DFT results

DFT (PBEsol) gives C15b HfNi5 (+4.5% shear strain between [110] and [001]) (remark: doubtful: the k-mesh, or the interpolation on it, may be too coarse) a density of states within about 0.2 eV of the Fermi level of 1.101 states/eV per atom. RPBE+D3 gives SnO2 in P3221 an energy relative to the C2221 structure of -71.92 meV/atom.